Crystal  System  Functional  Remark  Result
OH-terminated α-cristobalite SiO2(101) bearing 4.9 single Si–OH groups per square nanometer  surface O atom (bonded to Si, and to Hf of the adsorbate; 0.3 Å below the adsorbate-free surface's top heavy atom) beside the adsorbed product of the step O-Hf(C5H5)(NMe2)2* + H → O-Hf(C5H5)(NMe2)* + HNMe2 (earlier: HfCp(NMe2)3 binds at O-H and loses NMe2 as HNMe2), coverage 0.61 per nm²  r²SCAN on r²SCAN+rVV10 geometries  the product may have lower forms  ground-state q_Bader(O) -1.48 e; Bader charge of O with the core hole (hole charge included) -0.84 e
OH-terminated m-HfO2(-111) (terminal OH: 2.3 nm⁻², bridging OH: 2.3 nm⁻²)  surface O atom (bonded to 3 Hf, and to Hf of the adsorbate; 1.0 Å below the adsorbate-free surface's top heavy atom) beside the adsorbed product of the step O-H* + O-Hf(OMe)3* → (O)2Hf(OMe)2* + MeOH (earlier: Hf(OMe)4 monomer binds at O-H and loses OMe as MeOH), coverage 0.76 per nm²  r²SCAN on r²SCAN+rVV10 geometries  the product may have lower forms  ground-state q_Bader(O) -1.36 e; Bader charge of O with the core hole (hole charge included) -0.82 e
alpha-Al2O3  Zn(Al), charge -1, atom: O with 3 Al at 1.81 to 1.92 Å and 1 Zn at 2.19 Å, 2.2 Å from the defect  DFT (r2SCAN)  -  O Bader charge q (ground state) -1.64 e; shift in the QTAIM atomic charge of O from its value in the defect-free crystal 0.04 e